- triclinic Na4NpO4(OH)3·2H2O (space group P-1), 237Np Mössbauer effect: r2SCAN neptunium isomer shift referenced to NpAl2 -80 mm/s, Np quadrupole interaction eQV_zz -134.73 mm/s, Vzz(Np) -68.9 ×10²¹ V/m², Np-site field-gradient asymmetry parameter 0.47
- monoclinic Rb2NpBr4F2 (space group C2/m), 237Np Mössbauer effect: r2SCAN neptunium isomer shift referenced to NpAl2 -5 mm/s
- triclinic Li2NpSnBr8 (space group P-1), 237Np Mössbauer effect: r2SCAN neptunium isomer shift referenced to NpAl2 -1 mm/s
- trigonal KMgNpCl6 (space group P-31c), 237Np Mössbauer effect: r2SCAN neptunium isomer shift referenced to NpAl2 29 mm/s
- triclinic NpCl2F5 (space group P-1), 237Np Mössbauer effect: r2SCAN+rVV10 neptunium isomer shift referenced to NpAl2 -35 mm/s
- monoclinic Ca3NpPu2N6 (space group C2/m), 237Np Mössbauer effect: r2SCAN neptunium isomer shift referenced to NpAl2 -24 mm/s
- triclinic Tl2NpTe2O8 (space group P-1), 237Np Mössbauer effect: r2SCAN neptunium isomer shift referenced to NpAl2 -52 mm/s
- K2CoNpO6 (space group I4/mmm), 237Np Mössbauer spectrum: r2SCAN neptunium isomer shift referenced to NpAl2 -57 mm/s
- cubic NpVF6 (space group Fm-3m), 237Np Mössbauer effect: r2SCAN neptunium isomer shift referenced to NpAl2 2 mm/s, Np quadrupole interaction eQV_zz 0.00 mm/s
- KNp2Se6 (space group Immm), 237Np Mössbauer spectrum: r2SCAN+rVV10 neptunium isomer shift referenced to NpAl2 16 mm/s
- orthorhombic KCuNpS3 (space group Cmcm), 237Np Mössbauer effect: r2SCAN neptunium isomer shift referenced to NpAl2 1 mm/s
- rhombohedral Rb4La3NpSe8 (space group R-3m), 237Np Mössbauer effect: r2SCAN+rVV10 neptunium isomer shift referenced to NpAl2 24 mm/s
- orthorhombic KLiNp2Se4 (space group Cmcm), 237Np Mössbauer effect: r2SCAN+rVV10 neptunium isomer shift referenced to NpAl2 24 mm/s
- monoclinic Tl2NpSnS4 (space group P2/m), 237Np Mössbauer effect: r2SCAN+rVV10 neptunium isomer shift referenced to NpAl2 -1 mm/s
- monoclinic Cs2Y2NpSe6 (space group C2/m), 237Np Mössbauer effect: r2SCAN+rVV10 neptunium isomer shift referenced to NpAl2 -1 mm/s
- monoclinic Cs3Y2NpS6 (space group C2/m), 237Np Mössbauer effect: r2SCAN+rVV10 neptunium isomer shift referenced to NpAl2 23 mm/s
- monoclinic TlPdNpTe3 (space group P21/m), 237Np Mössbauer effect: r2SCAN+rVV10 neptunium isomer shift referenced to NpAl2 12 mm/s
- tetragonal Tl4NpO5 (space group I4/m), 237Np Mössbauer effect: r2SCAN neptunium isomer shift referenced to NpAl2 -59 mm/s
- rhombohedral K4Pa3NpSe8 (space group R-3m), 237Np Mössbauer effect: r2SCAN+rVV10 neptunium isomer shift referenced to NpAl2 22 mm/s
- monoclinic Cs2Tl3NpO6 (space group C2/m), 237Np Mössbauer effect: r2SCAN neptunium isomer shift referenced to NpAl2 -81 mm/s, Np quadrupole interaction eQV_zz -68.83 mm/s, Vzz(Np) -35.2 ×10²¹ V/m², Np-site field-gradient asymmetry parameter 0.23
- monoclinic Tl2NpCl6 (space group P21/c), 237Np Mössbauer effect: r2SCAN neptunium isomer shift referenced to NpAl2 -5 mm/s
- tetragonal Ra2NpS6 (space group P42/nmc), 237Np Mössbauer effect: r2SCAN+rVV10 neptunium isomer shift referenced to NpAl2 3 mm/s
- Y2BiNpO8 (space group Cmmm), 237Np Mössbauer spectrum: r2SCAN neptunium isomer shift referenced to NpAl2 -59 mm/s
- orthorhombic NaAuNpSe3 (space group Cmcm), 237Np Mössbauer effect: r2SCAN+rVV10 neptunium isomer shift referenced to NpAl2 6 mm/s